Calculated properties

r²SCAN gives Fe_Ga in gallium nitride a distance from the Fe atom to its nearest neighbour, N (charge +2) of 1.84 Å, a displacement of the Fe atom from the lattice site (charge +2) of 0.01 Å, a distance from the Fe atom to its nearest neighbour, N (charge +1) of 1.90 Å, a displacement of the Fe atom from the lattice site (charge +1) of 0.01 Å, a distance from the Fe atom to its nearest neighbour, N (charge 0) of 1.96 Å and a displacement of the Fe atom from the lattice site (charge 0) of 0.01 Å.